Computed values

formula, space group, method, N(E) within ~0.2 eV of EF [states/eV per atom], mean carrier speed at the Fermi energy [10⁵ m/s]
orthorhombic HfZr, "Cmmm, orthorhombic", r²SCAN+rVV10, 1.503, 3.668